compound; system; theory; remark; partial charge on the product's copper atom (Hirshfeld scheme) [e]
the gas-phase oxidative addition Cu(acac) + SiH2Cl2 → CuH(SiHCl2)(acac); acac: acetylacetonate; ωB97X-D3(BJ); "a species has a lower, rearranged form; a species is a high-lying triplet, not what would really form"; 0.50